crystal  symmetry  system  functional  WF [eV]
(10-11)-oriented HfTi6Sn4 surface  R-3m  terminated by Sn over 2 Ti  r²SCAN  4.06